First-principles data

Al2RuNi (P4/mmm, tetragonal) | r2SCAN | unscreened intraband plasma energy 5.02 eV | lowest principal unscreened plasma frequency 4.56 eV | energy of the lowest plasmon mode 20.78 eV | plasmonic quality factor −ε_1/ε_2 at 633 nm 0.26 | total solar absorptance of an opaque surface 44 % | daylight transmittance of a 10 nm film 39 %
ScB4 (P4/mbm) | r2SCAN | unscreened intraband plasma energy 3.32 eV | lowest principal unscreened plasma frequency 2.77 eV | energy of the lowest plasmon mode 10.13 eV | total solar absorptance of an opaque surface 51 % | daylight transmittance of a 10 nm film 37 % | width of the hyperbolic region 0.00 eV